Simulation summary

| Formula | Symmetry | Case | Functional | Remark | ²⁷Al Fermi contact coupling A_iso [MHz] | ²⁷Al dipolar hyperfine coupling b (A∥ = a_iso + 2b) [MHz] |
|---|---|---|---|---|---|---|
| alpha-Al2O3 | R-3c | Cl on O's site next to Zr on Al's site, charge 0, spin 1, about C1 symmetry, nucleus: Al with 5 O at 1.77 to 2.04 Å and 1 Cl at 2.11 Å, 4.0 Å from the atom with the most spin | r2SCAN on HSE06 geometries | the ground state is unsure; the isotropic part lacks core polarization | 40.1 | 1.85 |
| AlN | - | Si-for-Al substitution neighboring a Ti-for-Al substitution, charge 0, spin 1, about C1 symmetry, nucleus: Al with 4 N at 1.84 to 1.90 Å, 3.16 Å from the atom with the most spin | DD-PBE0 on HSE06 geometries | the isotropic part lacks core polarization | 10.7 | 0.77 |